Calculated properties

bare C54-TiSi2(001) versus amorphous SiO2 with 4.1 OH per nm², initial uptake of dicarbonyl(methylcyclopentadienyl)(nitrosyl)molybdenum with no inhibitor, precursor at 10 Pa / transition-state theory on r2SCAN+rVV10 (no better than guessing on published processes) (remark: this method missed its lab check on sticking probabilities; first steps on ideal surfaces, not a film's selectivity; one patch of a glass that a learned potential made; the slab has a lower form; this approach missed its lab check on selectivity; uptake on TiSi2(001) may be too high) / log₁₀(r(TiSi2(001))/r(SiO2)), T = 150 °C 13.4 / log₁₀(r(TiSi2(001))/r(SiO2)), T = 250 °C 11.8 / log₁₀(r(TiSi2(001))/r(SiO2)), T = 350 °C 10.7